Computed values

- Ir5Pt in P4/mmm: PBEsol lowest Γ-point phonon frequency excluding acoustic modes (imaginary reported as negative) 74.77 1/cm, phonon resistivity ρph perpendicular to c at T = 300 K 6.502 μΩ·cm, phonon-limited resistivity along the c axis at 300 K 8.185 μΩ·cm, EPC constant λ 0.429, electronic mean free path at T = 300 K 6.935 nm
- BaCuLaO4 in I4mm: r²SCAN lowest Γ-point phonon frequency excluding acoustic modes (imaginary reported as negative) 99.22 1/cm
- LiSrP in P-6m2, +2.4% biaxial strain in the (11-20) plane: CHGNet 0.3.0 (machine-learned potential) lowest Γ-point phonon frequency excluding acoustic modes (imaginary reported as negative) 97.54 1/cm
- ordered Hg0.5Mg0.5Se0.75Te0.25 in P-4m2: r²SCAN lowest Γ-point phonon frequency excluding acoustic modes (imaginary reported as negative) 12.01 1/cm
- As4Ga2In5Sb3 in R3m, under uniaxial strain of -1.2% in the [0001] direction: PBEsol lowest Γ-point phonon frequency excluding acoustic modes (imaginary reported as negative) 21.44 1/cm
- LaAuSO2 in P21: r²SCAN lowest Γ-point phonon frequency excluding acoustic modes (imaginary reported as negative) 46.00 1/cm
- Hg4Mg2SSe5 in Cm, (100) biaxial strain, ε = +1.5%: r²SCAN lowest Γ-point phonon frequency excluding acoustic modes (imaginary reported as negative) 22.88 1/cm
- Cd2PbRb2Se4 in C2/m: PBEsol lowest Γ-point phonon frequency excluding acoustic modes (imaginary reported as negative) 35.12 1/cm
- InNiScZn in F-43m: PBEsol lowest Γ-point phonon frequency excluding acoustic modes (imaginary reported as negative) 111.3 1/cm, EPC constant λ 0.358, electronic mean free path at T = 300 K 5.873 nm
- La4Na2OS11Ta2 in P1, at 3 GPa: r²SCAN lowest Γ-point phonon frequency excluding acoustic modes (imaginary reported as negative) 41.90 1/cm, average ε∞ 7.229, static refractive index n(0) averaged over directions 2.689
- C4SiTiV2 in P3m1: PBEsol lowest Γ-point phonon frequency excluding acoustic modes (imaginary reported as negative) 94.50 1/cm
- PdAl6Ge2 in P-62m: PET-OMAD-S (machine-learned potential) lowest Γ-point phonon frequency excluding acoustic modes (imaginary reported as negative) 86.66 1/cm